Calculations on BeCdSi2P4 [I-4] with PBEsol yield an elastic constant C13 of 66.07 GPa, an elastic constant C33 of 139.2 GPa, an elastic constant C44 of 66.55 GPa, a Poisson's ratio (Hill average) of 0.255, a longitudinal speed of sound in a polycrystal of 6.882 km/s and a transverse speed of sound in a polycrystal of 3.944 km/s.
Calculations on In2Zn2CdO6 [R3m, No. 160] with PBEsol yield an elastic constant C13 of 92.79 GPa, an elastic constant C33 of 204.8 GPa, an elastic constant C44 of 30.94 GPa, a Poisson's ratio (Hill average) of 0.379, a longitudinal speed of sound in a polycrystal of 5.395 km/s and a transverse speed of sound in a polycrystal of 2.384 km/s.
With PBEsol, we obtain for La2SbTe [R3m, No. 160] an elastic constant C13 of 46.04 GPa, an elastic constant C33 of 101.5 GPa, an elastic constant C44 of 43.06 GPa, a Drude plasma energy (mean over directions) of 2.670 eV, a Drude plasma energy (in the basal plane) of 2.924 eV and a Drude plasma energy (along c) of 2.072 eV.
With PBEsol, we obtain for GaMoW [I4mm, No. 107] an elastic constant C13 of 163.7 GPa, an elastic constant C33 of 340.8 GPa, an elastic constant C44 of 91.15 GPa, a Drude plasma energy (mean over directions) of 4.986 eV, a Drude plasma energy (in the basal plane) of 4.561 eV and a Drude plasma energy (along c) of 5.743 eV.